First-principles data

Task: estimate the r2SCAN+rVV10 result for the clean Cu(100) surface after uptake of 7.9 I atoms/nm² (1.01 nm² cell) (remark: a rebuilt layer, which a real surface needn't reach; from a provisional projection).
Answer: mean Cu–Cu back-bond ICOHP before modification (intact bonds, lifted surface Cu bonded to 3 added I) -1.09 eV and mean ICOHP of unbroken backbonds to Cu after surface modification (lifted surface Cu bound to 3 of the added I atoms) -0.81 eV